Calculated properties

In₂RuZr₆ (space group P6̄2m)
functional: r²SCAN
unscreened Drude plasma frequency ħω_p: 3.22 eV
smallest eigenvalue of the unscreened plasma frequency tensor: 2.12 eV
lowest plasmon frequency: 15.27 eV
solar energy absorption of an opaque layer: 44 %
light transmittance τv of a 10 nm layer: 25 %
width of the hyperbolic region: 0.00 eV

MnSeO3 (space group P21/c)
functional: r2SCAN+U
K/μ: 2.55
longitudinal sound velocity: 3.73 km s⁻¹
vt: 1.89 km s⁻¹
Debye velocity: 2.12 km s⁻¹
Debye temperature: 256 K
κph,min: 0.69 W/m-K

In₂NbHf (space group P4/mmm)
functional: r²SCAN
interband part of Im ε(ω) at a photon energy of 0.5 eV: 42
interband part of Im ε(ω) at a photon energy of 0.75 eV: 54
interband part of Im ε(ω) at a photon energy of 1 eV: 30
interband part of Im ε(ω) at a photon energy of 1.25 eV: 21
interband part of Im ε(ω) at a photon energy of 1.5 eV: 17
interband part of Im ε(ω) at a photon energy of 2 eV: 16

C₆H₃KN₈O₉ (space group P1̄)
functional: r2SCAN+rVV10
energy spacing of the two uppermost valence bands: 0.16 eV

LaCmO₂Cl₂ (space group P4mm)
functional: r²SCAN
absolute local spin moment on curium including SOC: 6.22 μ_B

Al₈NiZr₂ (space group P4/mmm)
functional: r²SCAN
incompressibility: 115 GPa

AgPdHf (space group C2/m)
functional: r²SCAN
5d orbital population per Hf atom (occupied states): 3.0
EF-referenced center of mass of the occupied Hf 5d partial DOS: -2.70 eV
4d orbital population per Pd atom (occupied states): 9.2
EF-referenced center of mass of the occupied Pd 4d partial DOS: -3.63 eV
4d orbital population per Ag atom (occupied states): 9.7
EF-referenced center of mass of the occupied Ag 4d partial DOS: -5.49 eV

MnGdRbS₃ (space group Cmcm)
functional: r2SCAN+rVV10
VB1–VB2 splitting in the spin channel of the VBM: 0.00 eV

C₁₂H₃₈CuO₁₄S₈ (space group P1̄)
functional: r2SCAN+rVV10
hull distance: 185 meV/atom
E_coh: 3.91 eV/atom
theoretical density: 1.73 g/cm^3

Sn₂IrNi (space group Pnnm)
functional: r²SCAN
Ni–Ir nearest-neighbor distance: 2.64 Å
Ni–Sn nearest-neighbor distance: 2.65 Å

TlSbO₂ (space group C2/c)
functional: r2SCAN+rVV10 shifted to the HSE06 gap
computed onset energy in excess of the band gap Eg: 1.50 eV
direct optical absorption onset E_onset at 10 μm⁻¹: 3.69 eV
direct optical absorption coefficient α at λ = 589 nm: 0.00 per μm
ideal PCE at 0.5 μm absorber thickness (direct transitions only): 1.3 %

ZnCsF₄ (space group C2/c)
functional: HSE
max. abs. magnetic moment per Zn atom (within atomic spheres): 0.31 μ_B
max. abs. magnetic moment per F atom (within atomic spheres): 0.18 μ_B

Ba2ScPt4Sn3 (space group P-4m2)
functional: r²SCAN
DOS at EF with SOC: 0.49 per eV per atom

ZnRu₂Y₄ (space group R3̄m)
functional: r²SCAN
interband part of Im ε(ω) at a photon energy of 3 eV: 11
interband part of Im ε(ω) at a photon energy of 5 eV: 9.4

Mg2Ir3Sn (space group Cmmm)
functional: r²SCAN
44 component of the elastic stiffness tensor in Voigt notation: 120 GPa
55 component of the elastic stiffness tensor in Voigt notation: 113 GPa
66 component of the elastic stiffness tensor in Voigt notation: 75.9 GPa

RhNb₅ (space group Cmmm)
functional: r²SCAN
perceptual lightness L*: 86
a* (CIELAB colour): 0.00
b* value: 3
CIELAB chroma C*: 3